Calculated properties

## HfCuN2 in P3m1
LDA results
average volume per atom: 11.2 A^3/atom

## TiRhCuPb in F-43m
MACE-MPA-0 (machine-learned potential) results
wavenumber of the lowest-lying optical phonon at the Brillouin zone centre (negative if imaginary): 106.1 cm^-1

## V2TiCN2 in I4mm
LDA results
electronic density of states near the Fermi level (within about 0.2 eV): 0.551 states/eV per atom

## Sn2AgMgSr in I-4m2
AM05 results
elastic stiffness c33: 96.77 GPa
elastic stiffness c44: 29.61 GPa
ν_VRH: 0.276
polycrystalline longitudinal sound velocity: 3.857 km s⁻¹
isotropic aggregate VS: 2.144 km s⁻¹
Debye temperature from elastic constants: 240.1 K